Calculated properties

crystal & space group & system & theory & ε(0) \\
\hline
tetragonal Cs$_{2}$Cd$_{2}$F$_{4}$BrCl & I4mm, no. 107 & - & r2SCAN & 5 \\
tetragonal Sr$_{4}$SbBiO & I4mm, no. 107 & - & r²SCAN+D3(BJ)-ATM & 18 \\
Rb2SeBr4 & I4/mmm & +2% biaxial strain in the (110) plane & PBEsol & 7 \\
tetragonal AlGaSe$_{5}$ & I-4, no. 82 & - & r²SCAN+D3(BJ)-ATM & 22 \\